Simulation summary

LaAgAu2 [Fm-3m] | r2SCAN | stiffness coefficient c11 95.7 GPa | stiffness coefficient c12 76.4 GPa | stiffness coefficient c44 0.1 GPa
K2Ge(IO3)6 [R-3] | r2SCAN | stiffness coefficient c11 66.4 GPa | stiffness coefficient c12 25.8 GPa | stiffness coefficient c13 8.0 GPa | stiffness coefficient c33 55.7 GPa | stiffness coefficient c44 22.6 GPa | stiffness coefficient c14 3.6 GPa
Ta2NbTe6 [C2/m] | r2SCAN+rVV10 | stiffness coefficient c46 16.3 GPa
LaMgFe2Al7 [Pbam] | r2SCAN | stiffness coefficient c11 159 GPa | stiffness coefficient c12 39.7 GPa | stiffness coefficient c13 50.7 GPa | stiffness coefficient c22 166 GPa | stiffness coefficient c23 62.1 GPa | stiffness coefficient c33 154 GPa
AgSe [C2/c] | r2SCAN | stiffness coefficient c46 1.9 GPa
FePdP6 [C2/m] | r2SCAN | stiffness coefficient c11 301 GPa | stiffness coefficient c12 66.7 GPa | stiffness coefficient c13 77.5 GPa | stiffness coefficient c22 292 GPa | stiffness coefficient c23 78.6 GPa | stiffness coefficient c33 289 GPa
BaFeGe2 [C2/m] | r2SCAN | stiffness coefficient c46 -3.9 GPa
C14H10N4O6Zn [P-1] | r2SCAN+rVV10 | stiffness coefficient c24 0.3 GPa | stiffness coefficient c25 -0.3 GPa | stiffness coefficient c26 -2.8 GPa | stiffness coefficient c34 -1.1 GPa | stiffness coefficient c35 -12.4 GPa | stiffness coefficient c36 -1.2 GPa
TiTaW6 [P4/mmm] | r2SCAN | stiffness coefficient c11 410 GPa | stiffness coefficient c12 220 GPa | stiffness coefficient c13 197 GPa | stiffness coefficient c33 431 GPa | stiffness coefficient c44 90.3 GPa | stiffness coefficient c66 124 GPa
BaFe2(P2O7)F2 [Pmmn] | r2SCAN+U | stiffness coefficient c44 38.8 GPa | stiffness coefficient c55 36.7 GPa | stiffness coefficient c66 50.0 GPa
ScNbNi4Al2 [P4/mmm] | r2SCAN | stiffness coefficient c11 278 GPa | stiffness coefficient c12 86.6 GPa | stiffness coefficient c13 128 GPa | stiffness coefficient c33 227 GPa | stiffness coefficient c44 68.7 GPa | stiffness coefficient c66 41.9 GPa
CsPuP2S7 [P21/c] | r2SCAN+rVV10 | stiffness coefficient c11 30.5 GPa | stiffness coefficient c12 16.9 GPa | stiffness coefficient c13 12.5 GPa | stiffness coefficient c22 40.3 GPa | stiffness coefficient c23 16.0 GPa | stiffness coefficient c33 58.9 GPa
Y6Cu2Al [Immm] | r2SCAN | stiffness coefficient c44 31.8 GPa | stiffness coefficient c55 23.0 GPa | stiffness coefficient c66 32.5 GPa
Na3TaF8 [C2/c] | r2SCAN | stiffness coefficient c44 27.7 GPa | stiffness coefficient c55 22.0 GPa | stiffness coefficient c66 31.5 GPa | stiffness coefficient c15 12.3 GPa | stiffness coefficient c25 2.5 GPa | stiffness coefficient c35 6.1 GPa
Mg2InGa9 [P4/mmm] | r2SCAN (remark: elastically unstable) | stiffness coefficient c11 73.1 GPa | stiffness coefficient c12 43.8 GPa | stiffness coefficient c13 51.2 GPa | stiffness coefficient c33 68.1 GPa | stiffness coefficient c44 -4.2 GPa | stiffness coefficient c66 15.2 GPa
SrZnCr2O8 [R-3] | r2SCAN | stiffness coefficient c11 119 GPa | stiffness coefficient c12 44.7 GPa | stiffness coefficient c13 41.7 GPa | stiffness coefficient c33 79.5 GPa | stiffness coefficient c44 34.0 GPa | stiffness coefficient c14 8.8 GPa